Computed values

formula & space group & system & theory & remark & result \\
\hline
eta-AuSn$_{4}$ & Ccce, no. 68 & +3.6% uniaxial strain along [100], other dimensions held & DFT-PBEsol & doubtful & energy relative to the unstrained cell 8.786 meV/atom \\
ordered Ge$_{1.5}$Si$_{1.5}$N$_{4}$ & R3, no. 146 & +1.5% biaxial strain in the (0001) plane & PET-MAD-S 1.6+D3(BJ) (machine-learned potential) & - & energy relative to the unstrained cell 7.960 meV/atom; mean in-plane stress, positive in tension 8.131 GPa \\
Nb3Au2 & I4/mmm & +1% biaxial strain in the (001) plane & PET-OMAD-S (machine-learned potential) & - & energy relative to the unstrained cell 2.839 meV/atom; mean in-plane stress, positive in tension 2.607 GPa \\
GeSi$_{5}$ & C222, no. 21 & +1.5% biaxial strain in the (001) plane & MACE-MPA-0 (machine-learned potential) & - & energy relative to the unstrained cell 3.564 meV/atom; mean in-plane stress, positive in tension 1.819 GPa \\
Cd$_{3}$Zn$_{3}$S$_{2}$Se$_{4}$ & Pm, no. 6 & +1.6% biaxial strain in the (001) plane, other dimensions held & PET-MAD-S 1.6 (machine-learned potential) & - & energy relative to the unstrained cell 4.856 meV/atom; mean in-plane stress, positive in tension 1.921 GPa \\
Ta2SnO6 & C2/c & +2% uniaxial strain along [010], other dimensions held & DFT-r2SCAN & - & energy relative to the unstrained cell 3.484 meV/atom; uniaxial stress, positive in tension 4.267 GPa \\
Hg$_{3}$Be$_{5}$S$_{7}$Se & P3m1, no. 156 & +2.4% biaxial strain in the (10-10) plane & DFT-r2SCAN & - & energy relative to the unstrained cell 10.09 meV/atom; mean in-plane stress, positive in tension 3.602 GPa \\
Pb$_{2}$FeNbO$_{6}$ & Fm$\bar{3}$m, no. 225 & +2.4% uniaxial strain along [110] & PET-OMat-S (machine-learned potential) & not the ground state & energy relative to the unstrained cell 4.379 meV/atom; uniaxial stress, positive in tension 3.052 GPa \\
Pb4SnS3Se2 & I4/mmm & +2.4% biaxial strain in the (110) plane & MACE-MPA-0 (machine-learned potential) & - & energy relative to the unstrained cell 10.43 meV/atom; mean in-plane stress, positive in tension 2.259 GPa \\
CoAg & R$\bar{3}$m, no. 166 & +1.6% biaxial strain in the (0001) plane & SevenNet-0 (machine-learned potential) & - & energy relative to the unstrained cell 6.957 meV/atom; mean in-plane stress, positive in tension 4.548 GPa \\
WRuCu & I4mm, no. 107 & +2% biaxial strain in the (110) plane & MACE-MPA-0 (machine-learned potential) & - & energy relative to the unstrained cell 15.84 meV/atom; mean in-plane stress, positive in tension 8.708 GPa \\
AgCuHgGeS$_{4}$ & I$\bar{4}$, no. 82 & -3% uniaxial strain along [100], other dimensions held & DFT-PBEsol & - & energy relative to the unstrained cell 5.903 meV/atom; uniaxial stress, positive in tension -2.894 GPa \\
Zr4TaN4 & I4/m & +3% biaxial strain in the (001) plane, other dimensions held & PET-OMat-S (machine-learned potential) & - & energy relative to the unstrained cell 35.37 meV/atom; mean in-plane stress, positive in tension 13.56 GPa \\
Hg$_{3}$ZnS$_{2}$Te$_{2}$ & P3m1, no. 156 & +2.4% biaxial strain in the (0001) plane & SevenNet-l3i5+D3(BJ) (machine-learned potential) & - & energy relative to the unstrained cell 6.670 meV/atom; mean in-plane stress, positive in tension 1.530 GPa \\
Al2PAs & Pmn21 & -2.4% uniaxial strain along [010] & MACE-MPA-0 (machine-learned potential) & - & energy relative to the unstrained cell 4.092 meV/atom; uniaxial stress, positive in tension -2.418 GPa \\
SrSiO3 & Pm-3m & -1.5% biaxial strain in the (001) plane & PET-OMAD-S (machine-learned potential) & - & energy relative to the unstrained cell 5.002 meV/atom; mean in-plane stress, positive in tension -5.568 GPa \\
Si$_{2}$CGe & Cmm2, no. 35 & +3% uniaxial strain along [001] & MACE-MPA-0 (machine-learned potential) & - & energy relative to the unstrained cell 2.098 meV/atom; uniaxial stress, positive in tension 1.503 GPa \\
W$_{2}$Pt$_{4}$Ni$_{3}$ & C2/m, no. 12 & -1.2% uniaxial strain along [100] & PET-OMat-S (machine-learned potential) & - & energy relative to the unstrained cell 1.450 meV/atom; uniaxial stress, positive in tension -2.791 GPa \\
Fe$_{3}$Cu$_{4}$ & R3, no. 146 & +4.5% biaxial strain in the (10-10) plane & PET-OMat-S (machine-learned potential) & - & energy relative to the unstrained cell 31.61 meV/atom; mean in-plane stress, positive in tension 9.054 GPa \\
Ga$_{2}$ScAl$_{3}$N$_{4}$P$_{2}$ & Cm, no. 8 & +2% biaxial strain in the (001) plane & DFT-r2SCAN & - & energy relative to the unstrained cell 7.736 meV/atom; mean in-plane stress, positive in tension 4.264 GPa \\
Ba$_{4}$Hf$_{3}$O$_{10}$ & I4/mmm, no. 139 & -1% uniaxial strain along [001] & DFT-r2SCAN & - & energy relative to the unstrained cell 1.254 meV/atom; uniaxial stress, positive in tension -2.386 GPa \\
InCuTiCl$_{6}$ & P312, no. 149 & -1.5% biaxial strain in the (0001) plane & DFT-r2SCAN & - & energy relative to the unstrained cell 1.435 meV/atom; mean in-plane stress, positive in tension -0.574 GPa \\
Ba$_{2}$TiNbO$_{6}$ & P4/mmm, no. 123 & +2.25% shear strain between [100] and [001] & MACE-MPA-0 (machine-learned potential) & - & energy relative to the unstrained cell 1.856 meV/atom; shear stress 1.919 GPa \\
orthorhombic SrMoO$_{3}$ & - & +2.25% shear strain between [100] and [001] & PET-OMat-S (machine-learned potential) & - & energy relative to the unstrained cell 0.615 meV/atom; shear stress 0.770 GPa \\
Y$_{6}$CoBiSb & P$\bar{6}$, no. 174 & +1% biaxial strain in the (10-10) plane & DFT-r2SCAN & - & energy relative to the unstrained cell 1.623 meV/atom; mean in-plane stress, positive in tension 0.825 GPa \\
Pb$_{3}$SnSe$_{2}$Te$_{2}$ & P4/mmm, no. 123 & +0.75% uniaxial strain along [110] & MS1 & - & energy relative to the unstrained cell 0.598 meV/atom; uniaxial stress, positive in tension 0.875 GPa \\
Ag$_{5}$Au$_{2}$ & I4/mmm, no. 139 & +2% biaxial strain in the (100) plane & DFT-r2SCAN & - & energy relative to the unstrained cell 8.179 meV/atom; mean in-plane stress, positive in tension 3.706 GPa \\
wurtzite CdS & P63mc & +1.5% shear strain between [0001] and [11-20] & Stillinger-Weber (force field) & - & energy relative to the unstrained cell 0.685 meV/atom; shear stress 0.605 GPa \\
NiAs-type NbS & P63/mmc & -3% uniaxial strain along [1-100] & PET-MAD-S 1.6 (machine-learned potential) & - & energy relative to the unstrained cell 6.549 meV/atom; uniaxial stress, positive in tension -4.321 GPa \\
NbCr$_{3}$Al$_{2}$C$_{2}$ & P3m1, no. 156 & -3% biaxial strain in the (0001) plane, other dimensions held & DFT-r2SCAN & - & energy relative to the unstrained cell 33.15 meV/atom; mean in-plane stress, positive in tension -15.98 GPa \\
famatinite (Cu$_{3}$SbS$_{4}$) & - & -1.6% uniaxial strain along [110] & PET-MAD-S 1.6 (machine-learned potential) & - & energy relative to the unstrained cell 1.254 meV/atom; uniaxial stress, positive in tension -1.283 GPa \\
Pd$_{4}$Ag$_{5}$ & Immm, no. 71 & -3% biaxial strain in the (100) plane & EAM (force field) & - & energy relative to the unstrained cell 18.30 meV/atom; mean in-plane stress, positive in tension -6.178 GPa \\